When a neutral Be atom interacting with a neutral Te atom in vacuum (lowest electronic state found, head-on collision, vs. center-of-mass energy) is calculated with scalar-relativistic Hartree-Fock (remark: not checked against measurements), the classical turning point at 1000 eV is 0.3753 Å and the classical turning point at 3000 eV is 0.2336 Å.

We ran scalar-relativistic LDA on an isolated pair of neutral B and S atoms (lowest electronic state found, head-on collision, by centre-of-mass energy) (remark: not checked against measurements) and found that its classical turning point at 1 eV is 1.188 Å, its classical turning point at 3 eV is 1.154 Å, its classical turning point at 10 eV is 1.067 Å, its classical turning point at 30 eV is 0.920 Å, its classical turning point at 100 eV is 0.673 Å and its classical turning point at 300 eV is 0.4584 Å.

When a neutral Li atom interacting with a neutral Cs atom in vacuum (lowest electronic state found, head-on collision, vs. center-of-mass energy) is calculated with scalar-relativistic ωB97M-V (remark: not checked against measurements), the classical turning point at 1 eV is 2.261 Å, the classical turning point at 3 eV is 1.883 Å, the classical turning point at 10 eV is 1.486 Å, the classical turning point at 30 eV is 1.147 Å, the classical turning point at 100 eV is 0.802 Å and the classical turning point at 300 eV is 0.558 Å.

When an isolated pair of neutral Se and Tl atoms (lowest electronic state found, head-on collision, by centre-of-mass energy) is calculated with scalar-relativistic MP2 (remark: not checked against measurements), the classical turning point at 300 eV is 0.948 Å, the classical turning point at 1000 eV is 0.703 Å and the classical turning point at 3000 eV is 0.514 Å.

We ran scalar-relativistic MP2 on a neutral Ca atom interacting with a neutral Os atom in vacuum (lowest electronic state found, head-on collision, vs. center-of-mass energy) (remark: not checked against measurements; lacks spin-orbit coupling, which matters here; far from CCSD(T), as second order isn't enough) and found that its classical turning point at 3 eV is 1.698 Å, its classical turning point at 10 eV is 1.502 Å and its classical turning point at 30 eV is 1.307 Å.

When a neutral Sc atom interacting with a neutral Ga atom in vacuum (lowest electronic state found, head-on collision, vs. center-of-mass energy) is calculated with scalar-relativistic LDA (remark: not checked against measurements), the classical turning point at 1000 eV is 0.522 Å and the classical turning point at 3000 eV is 0.3578 Å.

When a neutral Ti atom interacting with a neutral Zn atom in vacuum (lowest electronic state found, head-on collision, vs. center-of-mass energy) is calculated with scalar-relativistic ωB97M-V (remark: not checked against measurements), the classical turning point at 1000 eV is 0.521 Å and the classical turning point at 3000 eV is 0.3592 Å.

When a neutral Se atom interacting with a neutral Y atom in vacuum (lowest electronic state found, head-on collision, vs. center-of-mass energy) is calculated with scalar-relativistic PBE0 (remark: not checked against measurements), the classical turning point at 1000 eV is 0.621 Å and the classical turning point at 3000 eV is 0.4408 Å.

We ran scalar-relativistic ωB97M-V on a neutral Ne atom interacting with a neutral Nb atom in vacuum (lowest electronic state found, head-on collision, vs. center-of-mass energy) (remark: not checked against measurements) and found that its classical turning point at 1000 eV is 0.4706 Å and its classical turning point at 3000 eV is 0.3072 Å.

We ran scalar-relativistic PBE0 on an isolated pair of neutral Ar and Cr atoms (lowest electronic state found, head-on collision, by centre-of-mass energy) (remark: not checked against measurements) and found that its classical turning point at 1000 eV is 0.4777 Å and its classical turning point at 3000 eV is 0.3176 Å.

When an isolated pair of neutral P and Ir atoms (lowest electronic state found, head-on collision, by centre-of-mass energy) is calculated with scalar-relativistic LDA (remark: not checked against measurements; lacks spin-orbit coupling, which matters here), the classical turning point at 1 eV is 1.533 Å, the classical turning point at 3 eV is 1.496 Å, the classical turning point at 10 eV is 1.403 Å, the classical turning point at 30 eV is 1.252 Å, the classical turning point at 100 eV is 1.032 Å and the classical turning point at 300 eV is 0.811 Å.

We ran scalar-relativistic Hartree-Fock on an isolated pair of neutral K and Mn atoms (lowest electronic state found, head-on collision, by centre-of-mass energy) (remark: not checked against measurements) and found that its classical turning point at 1000 eV is 0.4882 Å and its classical turning point at 3000 eV is 0.3265 Å.

When an isolated pair of neutral B and Pd atoms (lowest electronic state found, head-on collision, by centre-of-mass energy) is calculated with scalar-relativistic PBE0 (remark: not checked against measurements), the classical turning point at 1 eV is 1.327 Å, the classical turning point at 3 eV is 1.272 Å, the classical turning point at 10 eV is 1.151 Å, the classical turning point at 30 eV is 0.989 Å, the classical turning point at 100 eV is 0.786 Å and the classical turning point at 300 eV is 0.588 Å.

We ran scalar-relativistic r2SCAN on a neutral Si atom interacting with a neutral Ni atom in vacuum (lowest electronic state found, head-on collision, vs. center-of-mass energy) (remark: not checked against measurements) and found that its classical turning point at 1 eV is 1.525 Å, its classical turning point at 3 eV is 1.455 Å, its classical turning point at 10 eV is 1.304 Å, its classical turning point at 30 eV is 1.103 Å, its classical turning point at 100 eV is 0.873 Å and its classical turning point at 300 eV is 0.674 Å.

When a neutral V atom interacting with a neutral As atom in vacuum (lowest electronic state found, head-on collision, vs. center-of-mass energy) is calculated with scalar-relativistic CCSD(T) (remark: not checked against measurements), the classical turning point at 1 eV is 1.752 Å, the classical turning point at 3 eV is 1.667 Å, the classical turning point at 10 eV is 1.501 Å, the classical turning point at 30 eV is 1.275 Å, the classical turning point at 100 eV is 1.015 Å and the classical turning point at 300 eV is 0.773 Å.

We ran scalar-relativistic MP2 on an isolated pair of neutral B and Rh atoms (lowest electronic state found, head-on collision, by centre-of-mass energy) (remark: not checked against measurements) and found that its classical turning point at 1 eV is 1.236 Å, its classical turning point at 3 eV is 1.200 Å, its classical turning point at 10 eV is 1.110 Å, its classical turning point at 30 eV is 0.972 Å, its classical turning point at 100 eV is 0.781 Å and its classical turning point at 300 eV is 0.581 Å.

When a neutral Kr atom interacting with a neutral Mo atom in vacuum (lowest electronic state found, head-on collision, vs. center-of-mass energy) is calculated with scalar-relativistic LDA (remark: not checked against measurements), the classical turning point at 1000 eV is 0.639 Å and the classical turning point at 3000 eV is 0.4596 Å.

We ran scalar-relativistic CCSD(T) on an isolated pair of neutral He and Fe atoms (lowest electronic state found, head-on collision, by centre-of-mass energy) (remark: not checked against measurements) and found that its classical turning point at 1 eV is 1.804 Å, its classical turning point at 3 eV is 1.340 Å, its classical turning point at 10 eV is 1.005 Å, its classical turning point at 30 eV is 0.770 Å, its classical turning point at 100 eV is 0.533 Å and its classical turning point at 300 eV is 0.3634 Å.

We ran scalar-relativistic CCSD(T) on a neutral He atom interacting with a neutral In atom in vacuum (lowest electronic state found, head-on collision, vs. center-of-mass energy) (remark: not checked against measurements) and found that its classical turning point at 1 eV is 1.870 Å, its classical turning point at 3 eV is 1.529 Å, its classical turning point at 10 eV is 1.201 Å, its classical turning point at 30 eV is 0.936 Å, its classical turning point at 100 eV is 0.660 Å and its classical turning point at 300 eV is 0.4521 Å.

When an isolated pair of neutral K and Mo atoms (lowest electronic state found, head-on collision, by centre-of-mass energy) is calculated with scalar-relativistic LDA (remark: not checked against measurements), the classical turning point at 1000 eV is 0.563 Å and the classical turning point at 3000 eV is 0.3856 Å.

We ran scalar-relativistic MP2 on a neutral Sc atom interacting with a neutral Zn atom in vacuum (lowest electronic state found, head-on collision, vs. center-of-mass energy) (remark: not checked against measurements) and found that its classical turning point at 1 eV is 2.321 Å, its classical turning point at 3 eV is 1.937 Å, its classical turning point at 10 eV is 1.566 Å, its classical turning point at 30 eV is 1.256 Å, its classical turning point at 100 eV is 0.967 Å and its classical turning point at 300 eV is 0.725 Å.